Calculated properties

We ran DFT (r2SCAN) on CaGeN₂ (space group #33) and found that its εs is 12.0.